First-principles data

Q: What does DFT (PBEsol) give for Au5Ag6Ga (Immm, no. 71)?
A: The mean atomic volume is 16.7 A^3/atom.

Task: estimate the rVV10 result for a neutral vacant Mg site (next to 4 Ag and 10 Mg) in Mg6Ag2Ga (P-3m1, no. 164) (calculated in a cell of 36 atoms).
Answer: DOS within ~0.4 eV of EF 0.331 states/eV per atom